Calculated properties

Compound  Symmetry  System  Functional  Remark  Result
rutile SnO₂  P4₂/mnm, no. 136  interstitial Mg (Mgᵢ) diffusion, path: the lowest for long-range travel along one line, charge +2  r²SCAN  not checked against measurements  barrier height for migration 0.31 eV; ΔV_m (> 0 if the migration barrier rises under compression) 2.0 Å³; strain derivative of the migration barrier for biaxial strain in the (001) plane (tensile positive) -32 meV/%; slope of the hopping barrier versus tensile strain for uniaxial loading along [100] -7 meV/%
CoSi₂  Fm-3m, no. 225  vacancy-mediated Na diffusion, occupying the Si lattice site, associated with a missing Si atom  RPBE on r2SCAN geometries  not checked against measurements; activation energies built on it missed their lab check  E_m (3D) 2.48 eV; maximum saddle-point energy of the dopant-moving jumps, with the lowest dopant–vacancy pair as zero 2.53 eV